Computed values

[PBE+D3(BJ)] Li2H2SeO5 (space group P21): formation enthalpy = -1.38 eV atom⁻¹; vs measured: formation enthalpy -1420 kJ/mol (single crystal, 298.15 K, solution calorimetry)
[DFT (PBE)] Al2GeSiO7 (space group Cm) (remark: doubtful: it includes the strain energy of another functional's geometry): formation enthalpy = -2.53 eV atom⁻¹